Computed values

* a-AlN, reaction Al-N + H2S → Al-SH + H-N of one molecule with one Al-N bond, one typical reaction site, bond length 1.9 Å, first shell of the attacked Al: 4 N, of the leaving N: 4 Al at 112°, 116° and 121° to the bond: PBE0-D3(BJ) on r2SCAN+rVV10 geometries (remark: a learned potential made the glass) calculated E_LUMO − E_HOMO at Γ for the starting cell without the molecule 4.45 eV
* x = 1.5 composition of a-SiOₓ modeled by Si44O66, reaction Si-Si + HCl → Si-Cl + H-Si of one molecule with one Si-Si bond, for one 2.31 Å bond taken as typical, between an attacked Si with 1 O and 3 Si nearest neighbours and a leaving Si with 3 O and 1 Si at 105°, 111° and 116° to the bond: PBE0-D3(BJ) on r2SCAN+rVV10 geometries (remark: the glass is a bond-switching model) calculated E_LUMO − E_HOMO at Γ for the starting cell without the molecule 4.58 eV, calculated HOMO–LUMO gap of the reactant-complex cell at Γ 4.63 eV, calculated Γ-point band gap of the cell at the transition state 4.46 eV, calculated Γ-point band gap of the product supercell 4.66 eV
* a-SrTiO3, reaction Ti-O + HCl → Ti-Cl + H-O of one molecule with one Ti-O bond, at one 1.79 Å bond between the attacked Ti (bonded to 5 O) and the leaving O (bonded to 2 Ti and 1 Sr, at 106° and 157° to the bond), selected for its low transition state: r2SCAN+rVV10 (remark: a learned potential made the glass; the molecule falls apart with no barrier; the attacked bond doesn't fully break) calculated Γ-point band gap of the product supercell 3.53 eV
* a-GeS2, reaction S-S + CH3OH → S-OCH3 + H-S of one molecule with one S-S bond, single bond picked as typical, 2.05 Å, attacked S with S/Ge neighbour counts 1/1, leaving S with S/Ge counts 1/1, angle 101° to the bond: PBE0-D3(BJ) on r2SCAN+rVV10 geometries (remark: a learned potential made the glass; the highest of 2 saddles) calculated Γ-point band gap of the cell at the transition state 2.71 eV
* amorphous organosilica (SiCOH) with a quarter of its siloxane linkages replaced by Si-CH2-Si (represented by Si32C16O48H32), reaction Si-O + CH3OH → Si-OCH3 + H-O of one molecule with one Si-O bond, at a typical Si–O–Si linkage of 143°, breaking bond 1.62 Å, target Si bonded to 3 O and 1 C, leaving O to 2 Si: PBE0-D3(BJ) on r2SCAN+rVV10 geometries (remark: the glass is a bond-switching model) calculated E_LUMO − E_HOMO at Γ for the starting cell without the molecule 7.01 eV, calculated HOMO–LUMO gap of the reactant-complex cell at Γ 7.12 eV, calculated Γ-point band gap of the product supercell 6.84 eV
* a-InGaZnO4, reaction Zn-O + H2 → Zn-H + H-O of one molecule with one Zn-O bond, at a representative 2.05 Å Zn–O bond, with the attacked Zn coordinated by 5 O, and the leaving O by 2 In and 2 Zn at 94°, 101° and 118° to that bond: PBE0-D3(BJ) on r2SCAN+rVV10 geometries (remark: a learned potential made the glass; reducing the cations instead may be far more favourable) calculated Γ-point band gap of the cell at the transition state 3.25 eV, calculated Γ-point band gap of the product supercell 2.97 eV
* a-La2Si2O7, reaction La-O + H2 → La-H + H-O of one molecule with one La-O bond, one typical reaction site, bond length 2.53 Å, first shell of the attacked La: 8 O, of the leaving O: 4 La at 93°, 103° and 111° to the bond: PBE0-D3(BJ) on r2SCAN+rVV10 geometries (remark: a learned potential made the glass) calculated E_LUMO − E_HOMO at Γ for the starting cell without the molecule 6.69 eV, calculated HOMO–LUMO gap of the reactant-complex cell at Γ 6.75 eV, calculated Γ-point band gap of the cell at the transition state 5.46 eV, calculated Γ-point band gap of the product supercell 5.46 eV
* a-Si4O5N2, reaction Si-N + H2 → Si-H + H-N of one molecule with one Si-N bond, one 1.84 Å Si–N bond selected for low transition-state and low product energies, attacked Si with 3 O and 1 N neighbours, leaving N with 3 Si neighbours at 110° and 142° to the bond: PBE0-D3(BJ) on r2SCAN+rVV10 geometries (remark: a learned potential made the glass) calculated E_LUMO − E_HOMO at Γ for the starting cell without the molecule 6.07 eV, calculated HOMO–LUMO gap of the reactant-complex cell at Γ 6.16 eV, calculated Γ-point band gap of the cell at the transition state 5.48 eV, calculated Γ-point band gap of the product supercell 6.46 eV
* a-GeSe2, reaction Se-Se + CH3OH → Se-OCH3 + H-Se of one molecule with one Se-Se bond, single bond picked as typical, 2.35 Å, attacked Se with Se/Ge neighbour counts 1/1, leaving Se with Se/Ge counts 1/1, angle 100° to the bond: PBE0-D3(BJ) on r2SCAN+rVV10 geometries (remark: a learned potential made the glass) calculated E_LUMO − E_HOMO at Γ for the starting cell without the molecule 2.59 eV, calculated HOMO–LUMO gap of the reactant-complex cell at Γ 2.58 eV, calculated Γ-point band gap of the product supercell 2.55 eV
* a-GeO2, reaction Ge-O + HBr → Ge-Br + H-O of one molecule with one Ge-O bond, site selected as typical, Ge–O distance 1.75 Å, first shell of 4 O for the attacked Ge and 2 Ge for the leaving O, Ge–O–Ge = 135°: PBE0-D3(BJ) on r2SCAN+rVV10 geometries (remark: a learned potential made the glass; the highest of 2 saddles; the attacked bond doesn't fully break) calculated Γ-point band gap of the cell at the transition state 5.27 eV
* amorphous SiO2 structure of typical density obtained via bond-switching moves, reaction Si-O + HBr → Si-Br + H-O of one molecule with one Si-O bond, site selected as typical, Si–O distance 1.6 Å, first shell of 4 O for the attacked Si and 2 Si for the leaving O, Si–O–Si = 147°: PBE0-D3(BJ) on r2SCAN+rVV10 geometries (remark: the glass is a bond-switching model; the highest of 3 saddles; the attacked bond doesn't fully break; a higher saddle may lie on the way) calculated Γ-point band gap of the cell at the transition state 5.06 eV
* amorphous LaAlO3, reaction Al-O + HF → Al-F + H-O of one molecule with one Al-O bond, at one 1.78 Å bond picked for a low transition state, with the attacked Al bonded to 4 O, and the leaving O to 3 Al and 1 La at angles of 91°, 92° and 175° to the bond: PBE0-D3(BJ) on r2SCAN+rVV10 geometries (remark: a learned potential made the glass) calculated E_LUMO − E_HOMO at Γ for the starting cell without the molecule 6.04 eV